Calculated properties

SnInSb (P6₃mc), under uniaxial strain of +2.4% in the [0001] direction; PET-OMAD-S (machine-learned potential); lowest optical phonon at the zone centre (negative if imaginary) 46.05 cm⁻¹
SnPt₂Rh (P4/mmm); r²SCAN; density 16.03 g/cm³; mean distance to the nearest neighbour 2.793 Å; lattice constant a 3.950 Å; lattice constant c 4.061 Å; mean distance from the Pt site to its 12 nearest neighbours 2.820 Å
MgZnSSe (Pmm2), at 1 GPa; r²SCAN; volume 22.3 Å³/atom
CrTiAg₂S₄ (P2/m), keeping the Na₂TiCrS₄ lattice; HSE (remark: doubtful); calculated band gap 0.74 eV
Al2CS (P-4m2); LDA; volume 15.0 Å³/atom
BiCu₃Mg₂ (R3̄m); vdW-DF-cx; volume 17.9 Å³/atom
VAgZnO₄ (I4̄); PET-OMat-S (machine-learned potential); bulk modulus 46 GPa
L12 MgPt₃; GGA-PBEsol; lowest optical phonon at the zone centre (negative if imaginary) 121.7 cm⁻¹; electron-phonon coupling constant λ 0.453; electrons' mean free path at 300 K 7.190 nm
Zn₃Mg₂Te₅ (I4/mmm); GGA-PBEsol; volume 24.0 Å³/atom
ThLi₂Cs₂O₄ (C2/m); r²SCAN (remark: without LO-TO splitting); highest zone-center phonon 560 cm-1
Mn₄CdMgTe₆ (P3m1); HSE (remark: not the ground state); magnetic moment 1.67 μB/atom
VZn₂AcN₄ (I4̄2m), under uniaxial strain of +2% in the [001] direction; r²SCAN; volume 13.4 Å³/atom
CuBiO₂ (P6₃/mmc); GGA-PBEsol (remark: doubtful); mean electronic relative permittivity 6.955; long-wavelength refractive index (mean over directions) 2.637
Li₄Cs₂Br₅Cl (I4̄2m), external pressure of 1 GPa; HSE; change in volume -4.829 %
GaNiTi₂ (P4/mmm), keeping the Sc₂NiGa lattice; HSE; magnetic moment 0.68 μB/atom
InFeMn₂ (P4/mmm); PBEsol+SOC; density of states within about 0.2 eV of the Fermi level 1.043 states/eV per atom; largest spin moment on one atom 2.592 μB; largest orbital moment on one atom, in size 0.051 μB
InAgZn (P4/nmm); r²SCAN+SOC; volume 18.8 Å³/atom
Ru₂ZrSc (Fm3̄m); GGA-PBEsol; elastic constant C44 66.51 GPa; Poisson's ratio (Hill average) 0.303; longitudinal speed of sound in a polycrystal 5.841 km/s; transverse speed of sound in a polycrystal 3.103 km/s; elastic Debye temperature 406.7 K
Ag₃CdPt₆ (Pm), biaxially strained by +2.25% in the (010) plane, cell otherwise fixed; LDA; density of states within about 0.2 eV of the Fermi level 0.691 states/eV per atom
Ru₂BaBP (I4mm); HSE; volume 18.6 Å³/atom
AgPtTi₄ (P4/mmm); EAM (force field) (remark: doubtful: it relaxed to a cell whose proportions differ from the given one's by over 8%); volume 17.3 Å³/atom
Al₃As₂Sb (P6₃mc); PET-OMat-S (machine-learned potential); shear modulus (Hill average) 33.48 GPa; Young's modulus (Hill average) 84.47 GPa; elastic constant C11 106.8 GPa; elastic constant C12 40.61 GPa; elastic constant C13 27.67 GPa; elastic constant C33 126.0 GPa
In₄Sr₃BaN₄ (I4mm); GGA-PBEsol; calculated band gap 0.00 eV
Cd₂YAsO₆ (R3); r²SCAN; formation energy -1.97 eV/atom
Si₂CGe (Pmn2₁), under uniaxial strain of -1.2% in the [010] direction; HSE; density of states within about 0.2 eV of the Fermi level 0.126 states/eV per atom
ZnSe (R3m), -2% biaxial strain in the (0001) plane; r²SCAN; lowest optical phonon at the zone centre (negative if imaginary) 43.51 cm⁻¹
In₃Hg₃As₂PSe₃ (Cm); optPBE-vdW; lowest optical phonon at the zone centre (negative if imaginary) 24.22 cm⁻¹
C₆N₆O₃ (P6₃/m); rVV10; electron effective mass 2.78 m_e
Cu₂RuAl₃Co₂ (I4mm); PET-OMat-S (machine-learned potential) (remark: doubtful: it relaxed to a cell whose proportions differ from the given one's by over 8%); formation energy -0.25 eV/atom
PtWTa₂Se₈ (P3m1); r²SCAN+rVV10; volume 21.7 Å³/atom
InZn₂LaMg (I4̄m2); HSE; calculated band gap 0.00 eV
ZrAg₃KSe₄ (P4̄3m); GAM; formation energy -0.60 eV/atom